[HSE06] Cd2BaTl2O4 (C2/m): average Tl-site bond length (5 nearest neighbors) = 2.957 Å